amorphous form of In2O3, O atom (bonded to 4 In; 2.68 Å from the defect) at an O vacancy holding two H (charge 0; as two H on metals; the missing O was bonded to 4 In; nearest metals In at 2.0 Å, In at 2.1 Å, In at 2.9 Å, In at 3.2 Å and In at 3.6 Å) by HSE06 on r2SCAN geometries (remark: such values missed their lab check; a learned potential made the glass; the structure isn't a minimum in HSE06) → C_Q (e²qQ/h) of ¹⁷O -2.30 MHz
a-InGaZnO4 at a low density of 4.75 g/cm³, O atom (bonded to 1 In and 2 Ga; 2.89 Å from the defect) at an O vacancy holding two H (charge +2; as one H on metal and a hydroxyl; the missing O was bonded to 1 In, 1 Ga and 1 Zn; nearest metals Ga at 1.8 Å, In at 2.1 Å, Zn at 2.6 Å, Ga at 3.1 Å and Zn at 3.8 Å) by HSE06 on r2SCAN geometries (remark: such values missed their lab check; a learned potential made the glass) → C_Q (e²qQ/h) of ¹⁷O 5.81 MHz
amorphous mixed oxide of indium, gallium and zinc in the atomic proportions 10:1:1, O atom (bonded to 3 In at 2.07 to 2.16 Å), melt-quench model no. 2, without defects by HSE06 on r2SCAN geometries (remark: such values missed their lab check; a learned potential made the glass) → C_Q (e²qQ/h) of ¹⁷O 5.60 MHz
amorphous form of Ga2O3, O atom (bonded to 3 Ga; 2.94 Å from the defect) at an O vacancy holding two H (charge +2; as one H on metal and a hydroxyl; the missing O was bonded to 3 Ga; nearest metals Ga at 1.8 Å, Ga at 1.9 Å, Ga at 2.2 Å, Ga at 2.8 Å and Ga at 2.9 Å) by HSE06 on r2SCAN geometries (remark: such values missed their lab check; a learned potential made the glass) → C_Q (e²qQ/h) of ¹⁷O 6.38 MHz
amorphous mixed oxide of indium, gallium and zinc in the atomic proportions 3:1:1, O atom (bonded to 2 In, 1 Ga and 1 Zn; 2.78 Å from the defect) at interstitial H (charge -1; as a hydroxyl; nearest metals In at 2.7 Å, In at 2.7 Å, In at 3.0 Å, In at 3.3 Å and In at 3.5 Å) by LAK on r2SCAN geometries (remark: such values missed their lab check; a learned potential made the glass; it may ionize in a larger cell; metals trap two of the electrons, and in HSE06 such forms are almost never as stable as charge +1; the sign means little, as η is near 1) → C_Q (e²qQ/h) of ¹⁷O -2.14 MHz
amorphous GaZnO_x (Ga/Zn = 1/1), O atom (bonded to 3 Ga at 1.89 to 2.03 Å), melt-quench model no. 1, without defects by r²SCAN (remark: such values missed their lab check; a learned potential made the glass) → C_Q (e²qQ/h) of ¹⁷O 6.10 MHz, quadrupolar asymmetry parameter ηQ 0.82
amorphous InGaO_x (In/Ga = 1/5), O atom (bonded to 3 Ga; 3.55 Å from the defect) at interstitial H (charge +1; as a hydroxyl; nearest metals Ga at 2.4 Å, Ga at 2.5 Å, In at 2.7 Å, Ga at 2.8 Å and Ga at 3.0 Å) by HSE06 on r2SCAN geometries (remark: such values missed their lab check; a learned potential made the glass) → C_Q (e²qQ/h) of ¹⁷O 5.06 MHz
amorphous mixed oxide of indium, gallium and zinc in the atomic proportions 4:1:1, O atom (bonded to 3 In and 1 Zn; 3.40 Å from the defect) at an O vacancy (charge 0; the missing O was bonded to 3 In and 1 Zn; nearest metals In at 1.7 Å, In at 2.1 Å, Zn at 2.3 Å, In at 2.4 Å and Zn at 3.3 Å) by LAK on r2SCAN geometries (remark: such values missed their lab check; a learned potential made the glass; it may ionize in a larger cell) → C_Q (e²qQ/h) of ¹⁷O 1.66 MHz